First-principles data

Within r²SCAN molecular dynamics, the recoil ejection of GaCl from the surface of initially adsorbate-free GaAs(110) slab with Cl added at an areal density of 3.0 nm⁻² (kick along the outward normal to the group GaCl as a whole with ligands that it shared with its neighbours, which has 3 Ga-As and 1 Cl-Ga bonds to the surface and whose Ga lies 1.91 Å below the highest atom, 1.35 nm² cell at 0 K) (remark: not checked against measurements) is found to have an estimated asymptotic outward kinetic energy of GaCl for an initial recoil energy of 5.882 eV of 0.08 eV, an estimated asymptotic outward kinetic energy of GaCl for an initial recoil energy of 6.205 eV of 0.31 eV and an estimated asymptotic outward kinetic energy of GaCl for an initial recoil energy of 7.131 eV of 1.37 eV.